Calculated properties

KB5O6(OH)4 in Aea2 by HSE → calculated energy band gap 6.8 eV
Hg₃Te₂Se in P3₁12 by G0W0 with spin-orbit coupling → calculated energy band gap 0.9 eV